compound	system	functional	remark	Fermi-referenced Hf 4f binding energy of the solid minus the vacuum-referenced value for HfF<sub>4</sub> gas [eV]
TiN(001)/a-HfO<sub>2</sub>/TiN(001) MIM structure with 5.2 added oxygen atoms per nm²	Hf atom (bonded to 7 O at 2.06 to 2.34 Å and 1 N at 2.75 Å; bonded to the added N; 3.4 Å into the amorphous HfO2 from the electrode's outer plane) at N on O's site (2.1 Å into the amorphous HfO2 from the electrode's outer plane) in a stack	r2SCAN ΔSCF	atoms' shifts narrowly missed their lab check; one small model of the interface; the stack has a lower, rebuilt form; the oxide's binding energies are probably too high	-8.24